DFT results

compound	symmetry	system	functional	formation energy per atom [eV per atom]
hexagonal AgHf36Si17C18	P-6m2, no. 187	without spin polarization	r2SCAN meta-GGA	-0.82
HgIn4Se3	P1	no spin	r²SCAN+rVV10	-0.40
orthorhombic Ga5Pd5Y2	Pmmm, no. 47	-	r2SCAN meta-GGA	-0.80
ZnIn2SnO6	Ibca	-	r²SCAN+rVV10	-1.85
Bi2FeO6	P321	-	r²SCAN+rVV10	-1.26
rhombohedral TiK2TeO6	R3, no. 146	-	r²SCAN+rVV10	-2.17
trigonal ScSiS3	P-31m, no. 162	-	r2SCAN meta-GGA	-1.39
cubic Rh2Ge	Fm-3m, no. 225	-	r2SCAN meta-GGA	-0.41
triclinic AuSm3O6	P-1, no. 2	-	r²SCANh	-2.94
tetragonal MnNiCuO4	P4122, no. 91	-	r²SCAN+U	-1.37
orthorhombic Co2CeGeC	Cmcm, no. 63	-	r2SCAN meta-GGA	-0.37
Ti2In2N	R-3m	-	r2SCAN meta-GGA	-0.89